First-principles data

Calculations on Os on Ga's site in wurtzite GaN (P63mc) (charge +3, spin 1, about C3v symmetry, nucleus: Ga with 4 N at 1.92 to 2.08 Å, 3.29 Å from the atom with the most spin, mean of 3 alike) with DD-PBE0 on HSE06 geometries (remark: the isotropic part lacks core polarization) yield a ⁶⁹Ga isotropic hyperfine coupling of 5.82 MHz and an axial hyperfine coupling constant b of ⁶⁹Ga (with A∥ = a + 2b) of 3.84 MHz.
Calculations on a Mo-for-Ga substitution in beta-gallia (C2/m) (charge +2, spin 1/2, on the Ga site with 6 O at a mean 2.00 Å, about Cs symmetry, nucleus: Ga with 4 O at 1.81 to 1.94 Å, 3.38 Å from the atom with the most spin) with r2SCAN on HSE06 geometries (remark: the isotropic part lacks core polarization; in a test radical the isotropic part was over 25% off the all-electron value) yield a ⁶⁹Ga isotropic hyperfine coupling of 8.22 MHz and an axial hyperfine coupling constant b of ⁶⁹Ga (with A∥ = a + 2b) of 0.44 MHz.
Calculations on a Co-for-Ga substitution in zinc-blende gallium(III) arsenide (charge -1, spin 3/2, about Td symmetry, nucleus: Ga with 4 As at 2.45 to 2.46 Å, 8.01 Å from the atom with the most spin, mean of 12 alike) with r2SCAN on HSE06 geometries (remark: the isotropic part lacks core polarization; in a test radical the isotropic part was over 25% off the all-electron value) yield a ⁶⁹Ga isotropic hyperfine coupling of 3.80 MHz and an axial hyperfine coupling constant b of ⁶⁹Ga (with A∥ = a + 2b) of 0.25 MHz.
Calculations on a vacancy of Ga next to interstitial H in zinc-blende GaP (F-43m) (charge 0, spin 1, about C3v symmetry, nucleus: Ga with 4 P at 2.36 Å, 4.6 Å from the atom with the most spin, mean of 3 alike) with PBEsol on HSE06 geometries (remark: the isotropic part lacks core polarization) yield a ⁶⁹Ga isotropic hyperfine coupling of -4.76 MHz and an axial hyperfine coupling constant b of ⁶⁹Ga (with A∥ = a + 2b) of -0.12 MHz.